Calculated properties

| Crystal | Space group | Case | expt. | Functional | Result |
|---|---|---|---|---|---|
| AlB3N4 | Imm2 | at 4 GPa | - | PBE+D3(BJ) | longest center-to-vertex distance in the B coordination polyhedron 1.566 Å; dilatation ΔV/V -8.820 % |
| PtAu | P-6m2, no. 187 | - | - | LDA | formation energy from the elements 0.05 eV/atom |
| ordered Zr0.5Ti0.5N | Cmmm, no. 65 | +1% (010) biaxial strain, out-of-plane dimension fixed | - | PBEsol | density of states N(E) averaged over approximately EF ± 0.4 eV 0.391 states/eV per atom; strain energy Es 4.099 meV per atom; avg. in-plane stress (+ = tension) 6.218 GPa |
| GeSiCSn | P-4m2, no. 115 | - | - | PET-OMat-S (machine-learned potential) | V/N 18.6 Å3/atom |
| PbZrO3 | P4mm | +1.5% biaxial strain in the (001) plane, other dimensions held | - | PBEsol | strain energy Es 5.956 meV per atom; avg. in-plane stress (+ = tension) 4.486 GPa |
| FeV2O5 | Cmcm, no. 63 | - | - | PBE+U | magnetic moment 0.75 μ_B/atom |
| C15 ZrV2 | Fd-3m, no. 227 | - | - | RPBE | DOS(EF) 2.195 states/eV per atom |
| InBiSe2 | R-3m | - | - | PET-OMat-S (machine-learned potential) | V/N 29.5 Å3/atom |
| ReSeTe | P63mc, no. 186 | - | - | PBE+D3(BJ) | bulk modulus B 45 GPa |
| ordered In0.625Ga0.375Se0.625S0.375 | Pm, no. 6 | - | - | r2SCAN+rVV10 | calculated minimum direct band gap 1.059 eV |
| La4Fe3O10 | I4/mmm, no. 139 | - | - | r²SCAN | calculated Eg sampled on the k-grid (possibly larger than the full-zone gap, set to 0 when less than 0.1 eV) 0.00 eV |
| TiOSe | F-43m, no. 216 | - | - | PBEsol | lowest Γ-point phonon frequency excluding acoustic modes (imaginary reported as negative) -148.2 cm^-1 |
| ZrSi2N4 | Cc, no. 9 | - | - | PBE | theoretical density 4.393 g/cc; mean nearest-neighbour (NN) spacing 1.772 Å; a 6.265 Å; b-axis length 9.735 Å; c lattice constant 5.745 Å; conventional-cell β 118.6 deg |
| PtZnSn2 | P-3m1, no. 164 | - | - | PBE | density of states N(E) averaged over approximately EF ± 0.2 eV 0.411 states/eV per atom; mean carrier speed at the Fermi energy 8.501 10⁵ m/s |
| ordered KTa0.5Nb0.5O3 | P4/mmm, no. 123 | - | KTa0.5Nb0.5O3 (alloy): band gap 3.6 eV | PBEsol | calculated VBM–CBM gap 1.57 eV |
| Hf4ZrN5 | I4/m | +1.6% biaxial strain in the (001) plane | - | r²SCAN | V/N 11.9 Å3/atom |
| WNbC2 | Pmm2, no. 25 | - | - | r²SCAN | density of states N(E) averaged over approximately EF ± 0.2 eV 0.585 states/eV per atom; mean carrier speed at the Fermi energy 3.854 10⁵ m/s |
| CdTe | - | - | band gap 1.44 eV (β, 300 K) | GW (G₀W₀@PBEsol) | calculated minimum direct band gap 1.383 eV |
| Cs2TlPb3I9 | P-3m1 | - | - | PBE | V/N 51.8 Å3/atom |
| Sr2AlNbO6 | P4/mmm, no. 123 | - | - | PBE | formation energy from the elements -3.14 eV/atom |
| TiTaN2 | P-6m2 | at 2 GPa | - | WC | calculated VBM–CBM gap 0.00 eV |
| In2NSb | R3m | - | - | PBE | density of states N(E) averaged over approximately EF ± 0.2 eV 0.311 states/eV per atom |
| cubic PbVO3 | Pm-3m | at 12 GPa | - | PBE+U | density of states N(E) averaged over approximately EF ± 0.2 eV 0.286 states/eV per atom; degree of spin polarisation around EF 100 % |
| ordered In0.5Ga0.25Al0.25P | P-4m2, no. 115 | +1% (001) biaxial strain, out-of-plane dimension fixed | - | PBEsol | directional harmonic mean hole mass ⟨1/mh*⟩⁻¹ 0.198 m_e; strain energy Es 2.243 meV per atom; avg. in-plane stress (+ = tension) 1.616 GPa |